{"compound": "bare a-InGaZnO4", "system": "O atom (bonded to Ru) of intact adsorbed RuO4, surface coverage 0.86 nm⁻²", "method": "r²SCAN on r²SCAN+rVV10 geometries", "remark": "one small patch, and a learned potential made the glass; less sure, as electrons probably drifted into a level that the hole pulls down", "Bader charge on O in the core-hole state, including the charge of the hole [e]": -0.36, "screening electrons gained by the adsorbate with the core hole (Bader count, which overstates charge transfer)": 0.69}
{"compound": "low-cristobalite SiO2 (101) facet terminated by single silanols at 4.9/nm²", "system": "surface O atom (bonded to H and Si, and to Al of the adsorbate; donating an H bond to O; 0.1 Å below the adsorbate-free surface's top heavy atom) beside the adsorbed product of the step O-H* + AlMe2Cl → O-AlMeCl* + CH4, surface coverage 0.61 nm⁻²", "method": "r²SCAN on r²SCAN+rVV10 geometries", "remark": "the product may have lower forms", "Q_Bader of O (ground state) [e]": -1.53, "Bader charge on O in the core-hole state, including the charge of the hole [e]": -0.93}
{"compound": "hydroxylated (-111) surface of monoclinic HfO2 with 2.3 terminal and 2.3 bridging OH groups per nm²", "system": "O atom (in ClOS; bonded to S, and to Hf of the surface) of reacted SOCl2 (split into ClOS (on Hf and O) and Cl (on Hf)), surface coverage 0.76 nm⁻²", "method": "r²SCAN on r²SCAN+rVV10 geometries", "remark": "other products may be lower", "Q_Bader of O (ground state) [e]": -1.26, "Bader charge on O in the core-hole state, including the charge of the hole [e]": -0.75, "screening electrons gained by the adsorbate with the core hole (Bader count, which overstates charge transfer)": 0.31}
{"compound": "α-Al2O3", "system": "C-Cl pair (CAl–ClO), charge +2, atom: O with 1 C at 1.30 Å and 2 Al at 1.97 to 2.06 Å, 1.3 Å from the defect", "method": "r²SCAN", "QTAIM atomic charge of O in the ground state [e]": -1.36, "Bader charge difference Δq of O (defective minus pristine crystal) [e]": 0.31}
{"compound": "β-Ga2O3", "space_group": "C2/m", "system": "Ge on Ga's site next to interstitial O, charge -1, on the Ga site with 4 O at 1.84 to 1.87 Å", "method": "r²SCAN", "net Bader charge of one oxygen atom located 0.9 Å from the centre of the defect [e]": -1.31, "net Bader charge of one oxygen atom located 1.9 Å from the centre of the defect [e]": -1.30, "average Bader charge of 2 O atoms 2.0 Å from the defect center [e]": -1.31, "net Bader charge of one gallium atom located 2.2 Å from the centre of the defect [e]": 1.95, "net Bader charge of one gallium atom located 2.3 Å from the centre of the defect [e]": 1.98, "net Bader charge of one oxygen atom located 2.8 Å from the centre of the defect [e]": -1.29}
{"compound": "gaseous tricarbonyl(nitrosyl)cobalt (Co(CO)3(NO))", "system": "O atom (bonded to N), isolated molecule", "method": "r²SCAN on r²SCAN+rVV10 geometries", "Q_Bader of O (ground state) [e]": -0.48, "Bader charge on O in the core-hole state, including the charge of the hole [e]": -0.38}
{"compound": "HfZrO4", "space_group": "Pc", "system": "Si-H pair (Si_Hf–H_i), polar orthorhombic, layer-by-layer Hf/Zr ordering on (001), defect charge +1", "method": "r²SCAN", "net Bader charge of one oxygen atom located 1.0 Å from the centre of the defect [e]": -1.48, "net Bader charge of one oxygen atom located 1.8 Å from the centre of the defect [e]": -1.43, "net Bader charge of one oxygen atom located 2.2 Å from the centre of the defect [e]": -1.44, "net Bader charge of one oxygen atom located 2.3 Å from the centre of the defect [e]": -1.28, "average Bader charge of 2 O atoms 2.4 Å from the defect center [e]": -1.44, "net Bader charge of one oxygen atom located 2.8 Å from the centre of the defect [e]": -1.43}
{"compound": "Mo(110), with half a layer of O in threefold hollows (2×1)", "system": "surface O atom (bonded to 3 Mo, and to Hf of the adsorbate; 0.1 Å above the adsorbate-free surface's top heavy atom; one of 2 alike) beside intact adsorbed Hf(NMe2)4, coverage 0.89 per nm²", "method": "r²SCAN on r²SCAN+rVV10 geometries", "remark": "partly dissociated, with a bond stretched by over 18%; at best metastable, as a reacted form is lower", "Q_Bader of O (ground state) [e]": -1.21, "Bader charge on O in the core-hole state, including the charge of the hole [e]": -0.80}
{"compound": "bixbyite In2O3", "space_group": "Ia-3", "system": "interstitial F, charge -1, atom: O with 4 In at 2.09 to 2.32 Å and 1 F at 2.45 Å, 2.4 Å from the defect", "method": "r²SCAN", "QTAIM atomic charge of O in the ground state [e]": -1.27, "Bader charge difference Δq of O (defective minus pristine crystal) [e]": 0.02}